Simulation summary

the reactant complex of the gas-phase oxidative addition MoHCp(CO)2 + NH3 → MoH2(NH2)Cp(CO)2, singlet; ωB97M-V//ωB97X-D3(BJ) (remark: not checked against measurements); enthalpy at 298 K with respect to the infinitely separated reactants: -124.3 kJ mol⁻¹
intermediate in the gas-phase ligand-exchange reaction HfCl4 + BH3 → HfHCl3 + BH2Cl, singlet, with both the old and the new bonds; PBE0-D3(BJ)//ωB97X-D3(BJ) (remark: not checked against measurements); enthalpy at 298 K with respect to the infinitely separated reactants: -87.1 kJ mol⁻¹
product complex for the gas-phase ligand-exchange reaction WOCl4 + AlI3 → WOCl3I + AlClI2, singlet; PBE0-D3(BJ)//ωB97X-D3(BJ) (remark: not checked against measurements); enthalpy at 298 K with respect to the infinitely separated reactants: -84.4 kJ mol⁻¹
reactant complex of the gas-phase abstraction Ru(cymene)(chd) + OH → Ru(cyclo[C(CH(CH3)2)CHCHC(CH2)CHCH])(chd) + H2O, doublet; chd: 1,3-cyclohexadiene, cymene: p-cymene; ωB97M-V//ωB97X-D3(BJ) (remark: not checked against measurements); enthalpy at 298 K with respect to the infinitely separated reactants: -136.5 kJ mol⁻¹
reactant complex of the gas-phase reaction RuO4 + SiF(OSiH3)3 → RuO3(OSi(OSiH3)3)F, singlet; second reactant: a molecular model of a fluoride; surface modeled: silica; PW6B95-D3(BJ)//ωB97X-D3(BJ) (remark: not checked against measurements); enthalpy at 298 K with respect to the infinitely separated reactants: -24.8 kJ mol⁻¹
the reactant complex of the gas-phase reaction Mo(cyclo[CH2CHCHCHCHCHCH])(CO)2 + Si(OH)(NH2)3 → MoH(cyclo[CH2CHCHCHCHCHCH])(OSi(NH2)3)(CO)2, singlet; second reactant: a molecular model of a silanol on nitride; surface modeled: silicon nitride; PBE0-D3(BJ)//ωB97X-D3(BJ) (remark: not checked against measurements); enthalpy at 298 K with respect to the infinitely separated reactants: -121.3 kJ mol⁻¹
intermediate complex on the reactant side of the transition state for the gas-phase insertion WOCl4 + SiH2 → WO(SiH2Cl)Cl3, singlet; PW6B95-D3(BJ)//ωB97X-D3(BJ) (remark: not checked against measurements); enthalpy at 298 K with respect to the infinitely separated reactants: -98.2 kJ mol⁻¹
post-reactive complex in the gas-phase abstraction reaction of TiBr4 with CH3 to give TiBr3 and CH3Br, doublet; PBE0-D3(BJ)//ωB97X-D3(BJ) (remark: not checked against measurements); enthalpy at 298 K with respect to the infinitely separated reactants: -52.0 kJ mol⁻¹
product complex of the gas-phase abstraction MoH2Cp2 + H → MoHCp2 + H2, doublet; r2SCAN-D4//ωB97X-D3(BJ) (remark: not checked against measurements); enthalpy at 298 K with respect to the infinitely separated reactants: -148.5 kJ mol⁻¹
the reactant complex of the gas-phase abstraction Ru(C2H5)Cp(CO)2 + CH3 → Ru(C2H4)Cp(CO)2 + CH4, doublet; r2SCAN-D4//ωB97X-D3(BJ) (remark: not checked against measurements); enthalpy at 298 K with respect to the infinitely separated reactants: -2.2 kJ mol⁻¹
intermediate in the gas-phase ligand-exchange reaction AlF3 + AlCl3 → AlClF2 + AlCl2F, singlet, with both the old and the new bonds; ωB97M-V//ωB97X-D3(BJ) (remark: not checked against measurements); enthalpy at 298 K with respect to the infinitely separated reactants: -169.6 kJ mol⁻¹
intermediate in the gas-phase ligand-exchange reaction MoO2Cl2 + AlH3 → MoH(O)2Cl + AlH2Cl, singlet, with both the old and the new bonds; r2SCAN-D4//ωB97X-D3(BJ) (remark: not checked against measurements); enthalpy at 298 K with respect to the infinitely separated reactants: -93.0 kJ mol⁻¹
product complex of the gas-phase silylation Pt(acac)2 + SiH4 → Pt(SiH3)(acac) + Hacac, singlet; Hacac: acetylacetone (enol), acac: acetylacetonate; r2SCAN-D4//ωB97X-D3(BJ) (remark: not checked against measurements); enthalpy at 298 K with respect to the infinitely separated reactants: -18.5 kJ mol⁻¹
product complex of the gas-phase abstraction Ru(C2H5)Cp(CO)2 + OH → Ru(CH3CH)Cp(CO)2 + H2O, doublet; PW6B95-D3(BJ)//ωB97X-D3(BJ) (remark: not checked against measurements); enthalpy at 298 K with respect to the infinitely separated reactants: -112.0 kJ mol⁻¹
product complex for the gas-phase ligand-exchange reaction InF3 + Al(CH3)2Cl → InClF2 + Al(CH3)2F, singlet; PBE0-D3(BJ)//ωB97X-D3(BJ) (remark: not checked against measurements); enthalpy at 298 K with respect to the infinitely separated reactants: -268.0 kJ mol⁻¹
product complex for the gas-phase ligand-exchange reaction Nb(CH3O)5 + Al(CH3)3 → Nb(CH3O)4(CH3) + Al(CH3O)(CH3)2, singlet; PBE0-D3(BJ)//ωB97X-D3(BJ) (remark: not checked against measurements); enthalpy at 298 K with respect to the infinitely separated reactants: -175.4 kJ mol⁻¹
pre-reactive complex for the protonolysis reaction Al(CH3)3 + CH3OH → Al(CH3O)(CH3)2 + CH4 in the gas phase, singlet; r2SCAN-D4//ωB97X-D3(BJ) (remark: not checked against measurements); enthalpy at 298 K with respect to the infinitely separated reactants: -80.8 kJ mol⁻¹
Pt(CH3)2(CO)···Si2H6 precursor complex on the gas-phase oxidative-addition pathway to Pt(SiH3)2(CH3)2(CO), singlet; ωB97M-V//ωB97X-D3(BJ) (remark: not checked against measurements); enthalpy at 298 K with respect to the infinitely separated reactants: -95.4 kJ mol⁻¹
product complex of the gas-phase silylation Ru(acac)2(CO)2 + Si2H6 → Ru(SiH3)(acac)(CO)2 + SiH3OC(CH3)(CHC(CH3)(O)), singlet; acac: acetylacetonate; PW6B95-D3(BJ)//ωB97X-D3(BJ) (remark: not checked against measurements); enthalpy at 298 K with respect to the infinitely separated reactants: -74.0 kJ mol⁻¹
encounter complex for gas-phase conversion of AlCl3 and SiH(CH3)3 into AlHCl2 and SiCl(CH3)3 by ligand exchange, singlet; r2SCAN-D4//ωB97X-D3(BJ) (remark: not checked against measurements); enthalpy at 298 K with respect to the infinitely separated reactants: -61.6 kJ mol⁻¹
reactant complex of the gas-phase ligand exchange Pt(acac)2 + AlCl3 → Pt(acac)Cl + Al(acac)Cl2, singlet; acac: acetylacetonate; PW6B95-D3(BJ)//ωB97X-D3(BJ) (remark: not checked against measurements; a run didn't converge); enthalpy at 298 K with respect to the infinitely separated reactants: -124.7 kJ mol⁻¹
reactant complex of the gas-phase abstraction Ru(EtCp)(dmpd) + CH3 → Ru(CH3C(CH2)CHC(CH2)CH2)(EtCp) + CH4, doublet; dmpd: 2,4-dimethylpentadienyl; PW6B95-D3(BJ)//ωB97X-D3(BJ) (remark: not checked against measurements); enthalpy at 298 K with respect to the infinitely separated reactants: -20.8 kJ mol⁻¹
the reactant complex of the gas-phase reaction HfI4 + cyclo[NHSiH2NHSiH2] → Hf(NHSiH2NHSiH2I)I3, singlet; second reactant: a molecular model of a silazane ring of two Si; surface modeled: silicon nitride; PW6B95-D3(BJ)//ωB97X-D3(BJ) (remark: not checked against measurements; a structure keeps a stray imaginary mode); enthalpy at 298 K with respect to the infinitely separated reactants: -92.3 kJ mol⁻¹
product complex (PC) for the abstraction MoI4(g) + H(g) → MoI3(g) + HI(g), quartet; PBE0-D3(BJ)//ωB97X-D3(BJ) (remark: not checked against measurements); enthalpy at 298 K with respect to the infinitely separated reactants: -92.4 kJ mol⁻¹
the reactant complex of the gas-phase abstraction Ir(acac)(cod) + OH → Ir(cyclo[CH2CH2CHCHCH2CHCHCH])(acac) + H2O, doublet; acac: acetylacetonate, cod: 1,5-cyclooctadiene; PBE0-D3(BJ)//ωB97X-D3(BJ) (remark: not checked against measurements); enthalpy at 298 K with respect to the infinitely separated reactants: -135.1 kJ mol⁻¹
intermediate of the gas-phase reaction Ru(C2H5)Cp(CO)2 + Si(NH2)4 → Ru(NH2)Cp(CO)2 + Si(NH2)3(CH2CH3), singlet, with both the old and the new bonds, off the path; second reactant: a molecular model of an amino group; surface modeled: silicon nitride; PBE0-D3(BJ)//ωB97X-D3(BJ) (remark: not checked against measurements); enthalpy at 298 K with respect to the infinitely separated reactants: 139.7 kJ mol⁻¹
intermediate in the gas-phase ligand-exchange reaction TiF4 + AlCl3 → TiClF3 + AlCl2F, singlet, with both the old and the new bonds; PW6B95-D3(BJ)//ωB97X-D3(BJ) (remark: not checked against measurements); enthalpy at 298 K with respect to the infinitely separated reactants: -86.2 kJ mol⁻¹
intermediate of the gas-phase ligand exchange Cu(iPr-amd) + Al(CH3)2Cl → CuCl + Al(iPr-amd)(CH3)2, singlet, with both the old and the new bonds; iPr-amd: N,N'-diisopropylacetamidinate; r2SCAN-D4//ωB97X-D3(BJ) (remark: not checked against measurements); enthalpy at 298 K with respect to the infinitely separated reactants: -255.5 kJ mol⁻¹
reactant complex of the gas-phase oxidative addition Ru(chd)(CO)2 + Si2H6 → Ru(SiH3)2(chd)(CO)2, singlet; chd: 1,3-cyclohexadiene; PBE0-D3(BJ)//ωB97X-D3(BJ) (remark: not checked against measurements); enthalpy at 298 K with respect to the infinitely separated reactants: -120.3 kJ mol⁻¹
the reactant complex of the gas-phase protolysis SiHCl3 + N2H4 → SiHCl2NHNH2 + HCl, singlet; ωB97M-V//ωB97X-D3(BJ) (remark: not checked against measurements); enthalpy at 298 K with respect to the infinitely separated reactants: -26.9 kJ mol⁻¹
product complex of the gas-phase protolysis Nb((CH3)3CN)(N(CH3)2)3 + HCOOH → Nb((CH3)3CN)(N(CH3)2)2(HCOO) + HN(CH3)2, singlet; PW6B95-D3(BJ)//ωB97X-D3(BJ) (remark: not checked against measurements); enthalpy at 298 K with respect to the infinitely separated reactants: -154.3 kJ mol⁻¹
encounter complex for gas-phase conversion of Ir(CH2CHCH2)(CO)3 and AlH3 into IrH(CO)3 and AlH2(CH2CHCH2) by ligand exchange, singlet; r2SCAN-D4//ωB97X-D3(BJ) (remark: not checked against measurements); enthalpy at 298 K with respect to the infinitely separated reactants: -59.5 kJ mol⁻¹